{"compound": "GaIrSe3", "space_group": "Pnma", "method": "r²SCAN", "remark": "without LO-TO splitting", "highest Γ-point phonon frequency [cm⁻¹]": 289}
{"compound": "Al2GeNiO6", "space_group": "R3", "method": "r2SCAN+U", "square root of the c-axis mean-square displacement (MSD) of Ni at 298 K [Å]": 0.060, "square root of the mean-square displacement (MSD) of Ni along an axis normal to c at 298 K [Å]": 0.055, "square root of the c-axis mean-square displacement (MSD) of Al at 298 K [Å]": 0.058, "square root of the mean-square displacement (MSD) of Al along an axis normal to c at 298 K [Å]": 0.056, "square root of the c-axis mean-square displacement (MSD) of Ge at 298 K [Å]": 0.051, "square root of the mean-square displacement (MSD) of Ge along an axis normal to c at 298 K [Å]": 0.049}
{"compound": "BeLiP", "space_group": "P4/nmm", "method": "r²SCAN", "one-dimensional rms displacement of Li atoms at 298 K [Å]": 0.136, "one-dimensional rms displacement of Be atoms at 298 K [Å]": 0.093, "one-dimensional rms displacement of P atoms at 298 K [Å]": 0.078}
{"compound": "CaF6Fe", "space_group": "P-1", "method": "r2SCAN+U", "remark": "has imaginary modes", "most imaginary phonon frequency [cm⁻¹]": -45, "maximum phonon frequency [cm⁻¹]": 723, "highest zone-center longitudinal optical phonon frequency [cm⁻¹]": 723}
{"compound": "BiCoTi", "space_group": "F-43m", "method": "r²SCAN", "ε(0)": 32}
{"compound": "CaS2Y", "space_group": "R-3m", "method": "r²SCAN", "unscreened plasma energy ħω_pl [eV]": 4.7, "rms Fermi velocity √⟨v_F²⟩ [×10⁶ m/s]": 0.75, "density of states at the Fermi level for both spins [per eV per atom]": 0.33, "dimensionless electron–phonon coupling (EPC) strength λ": 0.34, "transport EPC parameter": 0.43, "λtr-weighted median phonon energy [meV]": 16}
{"compound": "Na3PaF8 (sodium octafluoroprotactinate(V))", "space_group": "I4/mmm", "method": "r²SCAN", "dNN(Pa–F) [Å]": 2.21, "dNN(Na–F) [Å]": 2.39}
{"compound": "As4SiSnZn2", "space_group": "I-42m", "method": "HSE06+SOC", "Seebeck coefficient α at 600 K without doping [uV/K]": -299, "Seebeck coefficient α at 900 K without doping [uV/K]": -202}
{"compound": "GaTe", "space_group": "R-3m", "method": "HSE06+SOC", "intrinsic carrier concentration at 600 K [per cm³]": 2.4e+16, "intrinsic carrier concentration at 900 K [per cm³]": 4.5e+17}
{"compound": "Sr2Pb", "space_group": "Pnma", "method": "r²SCAN", "highest polar longitudinal optical phonon frequency [cm⁻¹]": 126}
{"compound": "MgNi2Sn", "space_group": "Fm-3m", "method": "PBEsol+SOC", "unscreened plasma energy ħω_pl [eV]": 6.4, "rms Fermi velocity √⟨v_F²⟩ [×10⁶ m/s]": 0.68, "logarithmic average phonon frequency ω_log [meV]": 13, "λ-weighted rms phonon frequency √⟨ω²⟩ [meV]": 16, "λ⟨(ħω)²⟩ [meV²]": 76, "phonon energy at which the cumulative electron-phonon coupling λ(ω) reaches half its total [meV]": 13}
{"compound": "ScIn(AsO4)2", "space_group": "I-4m2", "system": "at 300 K", "method": "r²SCAN", "median free path of the heat carriers [nm]": 26, "median group speed of heat-conducting phonon modes [km s⁻¹]": 3.4, "median relaxation time of heat-carrying phonons [ps]": 6.9}
{"compound": "AlInO3", "space_group": "P63/mmc", "method": "r²SCAN", "square root of the c-axis mean-square displacement (MSD) of In at 298 K [Å]": 0.078, "square root of the mean-square displacement (MSD) of In along an axis normal to c at 298 K [Å]": 0.054, "square root of the c-axis mean-square displacement (MSD) of Al at 298 K [Å]": 0.057, "square root of the mean-square displacement (MSD) of Al along an axis normal to c at 298 K [Å]": 0.058, "square root of the c-axis mean-square displacement (MSD) of O at 298 K [Å]": 0.065, "square root of the mean-square displacement (MSD) of O along an axis normal to c at 298 K [Å]": 0.068}
{"compound": "IrSbSe", "space_group": "Pca21", "system": "conduction electrons", "method": "r2SCAN+SOC", "remark": "The undoped crystal's own electrons and holes change the coefficient by 10 μV/K or more up to 10¹⁸ per cm³ at 900 K, and the second set's often at heavier doping and lower temperature too. Those values hang on the gap, and on giving electrons and holes the same relaxation time. r2SCAN usually makes a gap too narrow. HSE06 gives these bands a gap of 1.55 eV", "Seebeck coefficient (1e+18 cm⁻³ doping, 600 K) [uV/K]": -538, "Seebeck coefficient (1e+19 cm⁻³ doping, 600 K) [uV/K]": -342, "Seebeck coefficient (1e+20 cm⁻³ doping, 600 K) [uV/K]": -167, "Seebeck coefficient (1e+21 cm⁻³ doping, 600 K) [uV/K]": -94}
{"compound": "LuAlO3 (LuAP)", "space_group": "Imma", "method": "r²SCAN", "ε(0)": 29, "expt.": "LuAlO3 (hexagonal): static permittivity = 10 (film, accumulation capacitance)"}
{"compound": "K2S5 (potassium pentasulfide)", "space_group": "P212121", "method": "r2SCAN+SOC", "intrinsic carrier concentration at 900 K [per cm³]": 3.4e+15}